| compound | space group | system | functional | remark | formation energy [eV] |
|---|---|---|---|---|---|
| In2PAs | R3m | neutral vacant P site, 28-atom host supercell, chemical potentials taken from the elemental phases | SevenNet-0 (machine-learned potential) | - | 1.60 |
| WMoS2Se2 | P3m1 | neutral vacant S site (site 2 of 4), 36-atom host supercell, chemical potentials taken from the elemental phases | DFT-LDA | doubtful: it includes the strain energy of another functional's geometry | 3.51 |
| GaAl2N3 | P3m1 | neutral vacant Al site (site 1 of 4), 48-atom host supercell, chemical potentials taken from the elemental phases | DFT (PBE) | - | 8.74 |
| BSbO4 | I-4 | neutral interstitial Li atom, 24-atom host supercell, chemical potentials taken from the elemental phases | DFT-LDA | doubtful: it includes the strain energy of another functional's geometry | -2.72 |
| Ir4In5Ga3 | P-43m | neutral interstitial H atom, 48-atom host supercell, chemical potentials taken from the elemental phases | DFT (PBEsol) | - | 0.12 |
| GeSi4C4Sn | P3m1 | neutral C antisite on the Si site (site 2 of 4), 30-atom host supercell, chemical potentials taken from the elemental phases | DFT (PBE) | - | 4.39 |
| WGeSi | I4mm | neutral vacant Ge site, 27-atom host supercell, chemical potentials taken from the elemental phases | AM05 | doubtful: it includes the strain energy of another functional's geometry | 2.41 |
| Ga2AlP3 | P3m1 | neutral vacant Ga site (site 1 of 2), 24-atom host supercell, chemical potentials taken from the elemental phases | MACE-MPA-0 (machine-learned potential) | - | 2.89 |
| HfTiN2 | P4/mmm | neutral vacant Ti site, 32-atom host supercell, chemical potentials taken from the elemental phases | PET-OMAD-S (machine-learned potential) | - | 2.73 |
| AlSb | Cmc21 | neutral Al interstitial, under -1% of biaxial strain in the (10-10) plane, 32-atom cell, Sb-rich | DFT (PBE) | - | 2.42 |
| CdTe | - | neutral Te antisite on the Cd site, cadmium-rich, 32 atoms/cell | DFT (PBEsol) | - | 2.94 |
| In2GaAlO6 | P-6m2 | neutral Ga antisite on the In site, 30-atom host supercell, chemical potentials taken from the elemental phases | PBE+D4 | doubtful: it includes the strain energy of another functional's geometry | -0.53 |
| α-PbO2-type GeO2 | Pbcn | neutral O interstitial, 24-atom cell, O-rich | r²SCAN+rVV10 | doubtful: it includes the strain energy of another functional's geometry | 4.24 |
| AgAl | Pmmn | neutral interstitial H atom, Ag-rich chemical potentials, 32 atoms per supercell, biaxial ε_∥ = -1.2% in (010) | MACE-MPA-0 (machine-learned potential) | - | 0.64 |
| In2GaAlO4 | P-3m1 | neutral vacant O site (next to 3 Ga), 32-atom host supercell, chemical potentials taken from the elemental phases | DFT (PBEsol) | doubtful | 4.45 |
| Nb2CN | R-3m | neutral vacant N site, 28-atom host supercell, chemical potentials taken from the elemental phases | DFT-LDA | - | 1.83 |
| SnSi4C5 | R3m | neutral vacant Sn site, 40-atom host supercell, chemical potentials taken from the elemental phases | r2SCAN meta-GGA | doubtful: it includes the strain energy of another functional's geometry | 4.13 |
| In5NAs4 | Cm | neutral vacant As site (site 4 of 4), 30-atom host supercell, chemical potentials taken from the elemental phases | r2SCAN meta-GGA | - | 2.38 |
| GaAlN2 | P3m1 | neutral Ga antisite on the Al site (site 1 of 3), 48-atom host supercell, chemical potentials taken from the elemental phases | SevenNet-l3i5 (machine-learned potential) | - | 1.90 |
| α-MnTe | - | neutral interstitial N atom, manganese-rich, 36 atoms/cell | DFT (PBEsol) | doubtful: it includes the strain energy of another functional's geometry | 1.19 |
| Hf2ZrCN2 | I4/mmm | neutral vacant Zr site, 30-atom host supercell, chemical potentials taken from the elemental phases | DFT (PBE) | - | 5.39 |
| Tl3Cl2I | P-6m2 | neutral I vacancy, 24-atom cell, from the pure elements | DFT (PBEsol) | - | 3.00 |
| GaNi2Al | Fm-3m | neutral Al-on-Ni antisite, 32-atom cell, from the pure elements | DFT (PBE) | - | 1.45 |
| monoclinic NaOH | - | neutral O interstitial, 24-atom host supercell, chemical potentials taken from the elemental phases | WC | doubtful: it includes the strain energy of another functional's geometry | 1.93 |
| HfSn3O8 | Cmmm | neutral interstitial H atom, 24-atom host supercell, chemical potentials taken from the elemental phases | DFT (PBEsol) | doubtful: it includes the strain energy of another functional's geometry | 0.69 |
| CaGa2P2 | P63/mmc | neutral vacant P site, 30-atom host supercell, chemical potentials taken from the elemental phases | MS2 | doubtful: it includes the strain energy of another functional's geometry | 3.22 |
| HfW2NbO8 | P2/m | neutral O vacancy (next to 2 Nb and 1 W), 24-atom cell, from the pure elements | r2SCAN meta-GGA | - | 5.57 |
| SiGe | C2/m | neutral vacant Ge site (site 2 of 3), germanium-rich, 36 atoms/cell | r2SCAN meta-GGA | - | 3.67 |
| HfTi3Si4 | Pm | neutral vacant Ti site (site 3 of 3), 32-atom host supercell, chemical potentials taken from the elemental phases | DFT (PBE) | doubtful: it includes the strain energy of another functional's geometry | 3.23 |
| BiSb3Se2Te4 | Cm | neutral vacant Sb site (site 1 of 3), 30-atom host supercell, chemical potentials taken from the elemental phases | PBE+D3(BJ) | - | 1.85 |
| A15 Mo3Ge | - | neutral vacant Ge site, molybdenum-rich, 32 atoms/cell | r2SCAN meta-GGA | doubtful: it includes the strain energy of another functional's geometry | 2.00 |
| InGaZnO4 | R3m | neutral Ga antisite on the In site, 28-atom host supercell, chemical potentials taken from the elemental phases | MACE-MPA-0 (machine-learned potential) | - | -0.15 |